DFT results

optPBE-vdW gives a substitutional Sn impurity at the C site (SnC) in orthorhombic Si4CGe3 in Pmm2, No. 25 (1 in 4) (remark: doubtful: it includes the strain energy of another functional's geometry) a substitution energy of -0.53 eV.
r²SCAN gives V substituting for Ta in TiTaMo2 in P4/mmm (1 in 8) a substitution energy of 0.24 eV.